Calculated properties

Formula; Symmetry; System; Functional; Largest wavenumber from the one-atom partial Hessian (rest of the lattice frozen) [1/cm]; Einstein-oscillator wavenumber ν̃_E for one atom vibrating along its second-stiffest axis in an otherwise rigid lattice [1/cm]; Einstein wavenumber along the softest principal axis (all other atoms fixed) [1/cm]
low quartz (SiO2); -; O–O defect pair (O_{i}–O_{i}), charge +1, C1 but nearly C2 symmetry, atom: the other of the defect's two O, with 1 O as neighbours; r²SCAN; 1213; 423; 212
4H-SiC; P63mc; O on C's site, 4H polytype, charge 0, Cs symmetry, atom: the defect's O, with 2 Si as neighbours; r²SCAN; 795; 391; 299
diamond cubic Si; Fd-3m; Ge on Si's site next to interstitial N, charge +1, Cs symmetry, atom: the defect's N, with 3 Si as neighbours; r²SCAN; 763; 728; 263
monoclinic HfO2; P21/c; Si–C defect pair (Si_{Hf}–C_{O}), charge -2, at a 4-fold site of O, C1 symmetry, atom: the defect's C, with 1 Si, 3 Hf and 4 O as neighbours; r²SCAN; 783; 585; 527